r2SCAN, quasi-harmonic to first order gives GeSi2 (R-3m) an average linear CTE at 300 K (r2SCAN) of 4.0 ppm/°C, a mean linear CTE (300–1000 K, r2SCAN) of 4.9 ppm/°C, a r2SCAN-calculated mean Grüneisen constant at 300 K of 0.63, a r2SCAN thermal pressure coefficient at 300 K of 1.05 MPa/K, a r2SCAN lattice thermal expansion coefficient (1/a)(da/dT) at 300 K of 3.9 ppm/°C and a coefficient of thermal expansion α_b in the b direction at 300 K calculated with r2SCAN of 3.9 ppm/°C.